Calculated properties

Formula  Space group  Case  Method  Remark  Result  experimental value
BeGeAs2  I-42d  -  DFT (PBE)  -  shear modulus (Hill average) 51.80 GPa; Young's modulus (Hill average) 124.5 GPa; elastic constant C11 120.3 GPa; elastic constant C12 44.97 GPa; elastic constant C13 43.03 GPa; elastic constant C33 122.7 GPa  -
La3LuO6  #8  -  DFT-LDA  without LO-TO splitting  top optical phonon 558 cm⁻¹  -
InAlO3  #155  -  HSE06@PBE  -  calculated widest gap near the Fermi level 3.954 eV; calculated gap between filled and empty levels 3.954 eV  -
GaAlB2N4  #156  neutral antisite Al on the B sublattice (AlB) (4-fold site), 32 atoms/cell  DFT-LDA  -  mean outward shift of the defect site's first shell of neighbours 0.165 Å; largest shift of a host atom 0.172 Å  -
Co  Fm-3m  (111) surface, 18.3 Å film  DFT (PBE)  -  work function 4.99 eV  Co (fcc, Fm-3m): work function = 5 eV
Ge3C  #156  neutral C-site vacancy (VC) (site 1 of 2), 32 atoms/cell  DFT (PBEsol)  -  density of states within about 0.4 eV of the Fermi level 0.186 states/eV per atom  -
NbWSi4  #12  -  optB88-vdW  -  density of states within about 0.4 eV of the Fermi level 0.266 states/eV per atom  -
W4Te3S5  -  sheet  DFT (PBEsol)  -  mean distance to the nearest neighbour 2.487 Å; height between the outermost atoms 3.479 Å; lattice constant a 6.416 Å; lattice constant b 12.05 Å; mean distance from Te to its 3 nearest neighbours 2.796 Å; mean distance from S to its 3 nearest neighbours 2.414 Å  -
NbMoSe4  #187  Bi substitutional on Se (BiSe) (next to 3 Mo), 6.25% Bi doping  PBE+D3(BJ)  doubtful  density of states within about 0.4 eV of the Fermi level 0.525 states/eV per atom  -
CaAgP  P-62m  (10-10) surface, 18.0 Å film  PBE+D3(BJ)  doubtful: it includes the strain energy of another functional's geometry  surface energy 1.42 J/m²  -
ordered Ga0.5Al0.5Bi  #156  -  DFT (PBE)  doubtful: it includes the strain energy of another functional's geometry  energy of formation 0.04 eV per atom  -
InAs  -  neutral As-site vacancy (VAs), 32 atoms/cell  DFT (PBEsol)  doubtful  net spin moment of the cell 0.270 μB; largest spin moment on one atom 0.015 μB  -
SiC7  #111  B substitutional on C (BC) (site 1 of 3), +0.8% (001) epitaxial strain, dopant fraction 1/28  DFT-LDA  doubtful: it includes the strain energy of another functional's geometry  substitution energy 0.34 eV  -
ordered Ga0.75Al0.25Sb  #25  neutral Al-site vacancy (VAl), supercell size: 32 atoms, reference: pure elements  DFT-LDA  doubtful  defect formation energy 2.23 eV  -
ordered Cd0.25Zn0.75O  #156  -  DFT (PBE)  -  lattice constant a 3.349 Å; lattice constant c 11.03 Å  -
ordered Zr0.5Ti0.5Si  #31  -  DFT (PBE)  -  energy of formation -0.84 eV per atom  -